{"compound": "W₃B₅", "space_group": "P6̄2m", "method": "r2SCAN", "magnetic moment per atom [μB per atom]": 0.00}
{"compound": "α-Si₃N₄", "method": "G₀W₀@r2SCAN, before the exciton", "one-shot GW bandgap before subtracting the exciton binding energy [eV]": 7.01}
{"compound": "Cr₂Be₃Ce₃O₁₂", "space_group": "Ia3̄d", "method": "r2SCAN+U", "mass per unit volume [g/cc]": 5.85, "E_compound − E_competing phases [meV atom⁻¹]": 89}
{"compound": "Hf₄AlSe₄S₄", "space_group": "F4̄3m", "method": "r2SCAN+rVV10", "energy width ΔE of the transparent range above the lowest plasmon resonance [eV]": 0.00, "hyperbolic window width ΔE [eV]": 0.00, "CIE 1976 a,b chroma": 9, "color coordinate L*": 55, "redness (a*)": 0.00, "b* value": -9}
{"compound": "ordered Lu₂Hf₀.₅Ti₁.₅O₇", "space_group": "Cc", "method": "r2SCAN+U", "volume [A^3/atom]": 11.9}
{"compound": "IrTe₃", "space_group": "P2₁/c", "system": "gap: HSE06", "method": "r2SCAN+rVV10 with the gap of HSE06, with independent particles", "film thickness required to reach an optical density of 3 at 193 nm [nm]": 56, "refractive index n of the film at 193 nm": 1.66, "optical constant k of the film at 193 nm": 1.93}
{"compound": "Tm₆Ca₂CP₆", "space_group": "Fm3̄m", "method": "a learned potential, quasi-harmonic to first order, on a structure that the potential relaxed and DFT didn't", "mean linear thermal expansivity at 300 K calculated with a machine-learned force field (MLFF) [ppm/K]": 8.8, "mean linear thermal expansion coefficient from 300 to 1000 K predicted by a machine-learning potential [ppm/K]": 9.4, "thermodynamic Grüneisen parameter at 300 K computed with a machine-learned interatomic potential": 1.27, "MLIP-predicted isochoric thermal pressure coefficient at 300 K [MPa/K]": 2.07, "a-axis CTE at 300 K (MLIP) [ppm/K]": 8.8, "linear thermal expansion coefficient along the b axis at 300 K from a machine-learned potential [ppm/K]": 8.8}
{"compound": "AlTi₂C", "space_group": "R3̄m", "method": "r2SCAN", "volume [A^3/atom]": 13.8}